crystal; method; remark; n-type barrier height [eV]; p-type barrier height [eV]
ZrRuSi contact on SiGe(001); r2SCAN with HSE06 band edges; this method failed its lab check; 0.24; 0.79